DFT results

PBE0@PBE gives ordered Mg0.5Zn0.5F2(100) (Cmmm, No. 65) (16.8 Å thick film) a computed energy gap of 7.39 eV.
RPBE predicts that the (10-10) surface of CdMn3Te4 (P-3m1) (11.0 Å film) (remark: not the ground state) has an E_vac − EF of 4.59 eV.
DFT (PBE) predicts that a neutral Se vacancy (V_Se) (site 2 of 3) in a sheet of diarsenic triselenide (calculated in a cell of 30 atoms) has an ionisation energy of 4.80 eV.
DFT (PBE) gives Na2Zn2S3(010) (P21/c, No. 14) (10.6 Å thick film) (remark: doubtful: it includes the strain energy of another functional's geometry) a γ_surf of 0.37 J/m².
DFT (PBEsol) gives a neutral Ti vacancy (V_Ti) in orthorhombic barium metatitanate (calculated in a cell of 30 atoms) a net μ_spin per cell of 4.001 μ_B and a largest local spin magnetic moment μ_spin of 0.382 μ_B.
PBE+D3(BJ) gives a 2D slab of CuSnO2 (P4mm, No. 99) (2 monolayers) (remark: doubtful: the k-mesh, or the interpolation on it, may be too coarse) an E_vac − EF of 5.00 eV.
PET-OMat-S (machine-learned potential) predicts that ditantalum pentoxide(010) (Cmmm, No. 65) (13.1 Å thick film) has a γ_surf of 0.63 J/m².
PET-MAD-S 1.6+D3(BJ) (machine-learned potential) gives ordered AgAl0.5In0.5W2O8 (P2, No. 3) an aggregate shear-wave velocity VS of 2.209 km/s and an elastic Debye temperature θD of 323.3 K.